Calculated properties

crystal	space group	functional	avg. Bader vol. (Fe) [Å^3]	avg. Bader vol. (Pt) [Å^3]
Fe3Pt	Pmmm	r2SCAN meta-GGA	11.2	18.3